AgAlSnS4 in #74; r²SCAN + spin-orbit coupling; r2SCAN gap with the coupling 0.88 eV
C11H10Br2O2 in #2; r²SCAN + spin-orbit coupling; r2SCAN gap with the coupling 4.14 eV
C12H16CaN12O16Rb2 in #12; r²SCAN + spin-orbit coupling; r2SCAN gap with the coupling 5.09 eV
C7H14BiNO2S2 in #4; r²SCAN + spin-orbit coupling; r2SCAN gap with the coupling 2.79 eV
C8H10Br2 in #15; r²SCAN + spin-orbit coupling; r2SCAN gap with the coupling 4.22 eV
Cs3Nb2AsSe11 in #9; r²SCAN + spin-orbit coupling; r2SCAN gap with the coupling 1.41 eV
C7H7BrO2 in P21; r²SCAN + spin-orbit coupling; r2SCAN gap with the coupling 4.75 eV
K2LiAgCl4 in #74; r²SCAN + spin-orbit coupling; r2SCAN gap with the coupling 3.66 eV
Ba2UO2(PO4)2 in #2; r²SCAN + spin-orbit coupling; r2SCAN gap with the coupling 2.29 eV
gamma-chlorpropamide (C10H13ClN2O3S); r²SCAN + spin-orbit coupling; r2SCAN gap with the coupling 3.90 eV
C8H10 in #14; r²SCAN + spin-orbit coupling; r2SCAN gap with the coupling 4.49 eV
C2H7N7O3 in #43; r²SCAN + spin-orbit coupling; r2SCAN gap with the coupling 3.84 eV
NaAc2NbO6 in #14; r²SCAN + spin-orbit coupling; r2SCAN gap with the coupling 4.02 eV
Y2Zr8O19 in #115; r²SCAN + spin-orbit coupling; r2SCAN gap with the coupling 2.71 eV [expt.: Zr0.8Y0.2O1.9 (alloy, Fm-3m): optical gap = 6.0 eV (direct allowed transition fit; aerosol-assisted CVD film, Tauc plot)]
CsIBr2 (cesium dibromoiodate(I)) in #166; r²SCAN + spin-orbit coupling; r2SCAN gap with the coupling 2.15 eV
Ba2YGaS5 in Cmc21; r²SCAN + spin-orbit coupling; r2SCAN gap with the coupling 2.01 eV